MACE-MPA-0 (machine-learned potential) predicts that the (0 0 1) surface of Au1 Pt3 (C2/c) (film thickness 9.1 Å) has a surface energy σ of 1.32 J m-2.
PET-OMAD-S+D3(BJ) (machine-learned potential) gives As1 Br1 Zr1 (P3m1) a bulk modulus B of 37 GPa.
PBE+D3(BJ) predicts that a 2D sheet of Hf2 S3 Se3 Zr1 (Cm) (2 layers thick) has a conduction band minimum below the vacuum level of 5.17 eV.
PET-OMat-S (machine-learned potential) gives A15 niobium-tin a highest Γ-point phonon frequency of the simulation cell of 189.8 1/cm.
PBEsol predicts that a neutral nickel-on-cobalt antisite defect (site 3 of 3) in B2 Co3 Ni1 (Cmmm) (cell size N<sub>atoms</sub> = 36) has a density of states within about 0.4 eV of the Fermi energy of 0.977 states/eV per atom, a spin polarisation near the Fermi level of -37.28 %, a total magnetization of the cell of 14.49 μB and a maximum atom-resolved spin moment of 1.042 μB.
PBE gives indium replacing zinc in Se3 Te1 Zn4 (P-43m) (1/16 substitution) a maximum atom-resolved spin moment of 0.183 μB.
PBE predicts that a neutral molybdenum monovacancy in Mo1 S1 Te3 W1 (P3m1) (cell size N<sub>atoms</sub> = 24) has a maximum atom-resolved spin moment of 0.000 μB.
LDA gives As1 Li1 Mn1 (P4/nmm) (remark: not the ground state) a net magnetization of 0.49 μ_B/atom.
r²SCAN+D3(BJ)-ATM predicts that a 2D sheet of Mo1 Se1 Te1 (Pnma) (3 layers thick) has a cleavage energy of 0.31 J m-2.
PBEsol gives the (1 0 0) surface of C1 Fe2 Si1 Th1 (Cmcm) (film thickness 5.8 Å) a nearest-neighbor distance averaged over all atoms of 2.047 angstrom, a z<sub>max</sub> − z<sub>min</sub> of the slab's atomic positions of 3.937 angstrom and a shortest nearest-neighbor distance of 1.747 angstrom.
LDA gives a 2D sheet of α-platinum dioxide (P-3m1) (4 layers thick) a conduction band minimum below the vacuum level of 5.65 eV.
RPBE gives the (0 0 1) surface of Br1 K1 O4 (I4<sub>1</sub>/a) (film thickness 13.0 Å) a conduction band minimum below the vacuum level of 3.96 eV.